Simulation summary

With r2SCAN + one-dimensional multiphonon theory with HSE06 coupling, we obtain for the Fe-H pair (Fe_Ga–H_i) in beta-Ga2O3 (on Ga bonded to 6 O at 2.00 Å on average, magnetization 4 μB per cell at charge +2 and 5 μB per cell at charge +1) (remark: the pair isn't bound at some charges; the host also self-traps holes; from an extrapolated curve; the repulsion is overstated; such values missed their lab check badly, and real capture can be far faster) a direct multiphonon capture cross-section at 300 K (hole capture at charge +1) of 1.5e-22 cm².

Calculations on the short-circuited Pt/o-Hf0.5Zr0.5O2/Pt heterostructure (polar Pca2_1 phase, all layers (111)-oriented) (6 cation planes thick, ordered alloy, fcc Pt strained to fit the film, abrupt single-domain model, polarization counted from cubic fluorite, with La in place of all the outermost cations and 1/2 O removed for each outermost cation at its top interface, polarized toward the top interface) with PBEsol on r2SCAN+rVV10 geometries (remark: not checked against measurements; an electrode reconstructed; an electrode reconstructed in the reference capacitor) yield a shift of the top interface's electron barrier from the stoichiometric interface's of 0.55 eV.

With ωB97M-V/SMD//B3LYP-D4, we obtain for the second transition state in the aqueous cleavage of the Si-O bond of Si(OH)F2-OH by H2PO4⁻ (3 further explicit waters, etchant at 1 mol/L, associative path; at this point: H transfer) a Si-O Wiberg bond order (bond to the leaving group) of 0.47, an intrinsic atomic orbital charge on the central Si of 1.97 e and an intrinsic atomic orbital charge on the leaving O of -0.78 e.

With RPBE ΔSCF on r2SCAN+rVV10 geometries, we obtain for an F atom (bonded to 2 Cu of the surface; F-surface Cu 2.05 to 2.10 Å; one of 2 alike) of reacted SF6 (split into F3S (with no bond to the surface) and 3 × F (on Cu)) on pristine Cu(100) (coverage 0.99 × 10¹⁴ cm⁻²) (remark: its lab check passed, but had no case like this; other products may be lower) a core-level F 1s binding energy (from the Fermi level, calibrated to one measured line) of 683.56 eV.

With DFT (r2SCAN), we obtain for an added N atom (bonded to 3 W at 2.10 to 2.19 Å and 2 Hf at 2.13 to 2.39 Å; 1.5 Å outside the electrode's outer plane) at N on O's site (1.5 Å outside the electrode's outer plane) in a stack of monoclinic HfO2(010) between W(110) electrodes (remark: one small model of the interface; atoms move off their sites) a Bader charge of N (ground state) of -1.69 e.

With DFT (r2SCAN), we obtain for an added Nb atom in a-Si3N4 (q = +3, average of the lowest-energy sites of the cells) (remark: a learned potential made the glass; the guest binds to a flaw of the glass in some cells) a Bader charge of Nb of 2.00 e and a net spin moment of 1 μB.

Calculations on a bilayer of BiTeBr (Br-Bi-Te from the bottom) on BiTeBr (Te-Bi-Br from the bottom) sliding from AbC AbC to AbC BcA stacking (stacking written from the bottom layer up, anion sites capitalized) with r2SCAN+rVV10 (remark: not checked against measurements) yield a peak interlayer shear stress (out of AbC BcA stacking) of 251 MPa.

With harmonic transition-state theory on r2SCAN+rVV10//rev-vdW-DF2, we obtain for the reaction AlI3* → AlI2* + I* on Al-terminated γ-TiAl(110) precovered with 17.5 Al per nm² (slab area 1.37 × 10⁻¹⁴ cm² per cell) (remark: the same calculation in rev-vdW-DF2 missed its lab check on clean surfaces' barriers; the slab's lower magnetic state isn't used; may be too fast, as any rise to the separated fragments isn't counted) a log10 of the forward rate constant in s⁻¹ (200 °C) of 10.0, a log10 of the forward rate constant in s⁻¹ (300 °C) of 10.4, a log10 of the forward rate constant in s⁻¹ (400 °C) of 10.8 and a log10 of the reaction probability per collision from the gas (300 °C) of 0.0.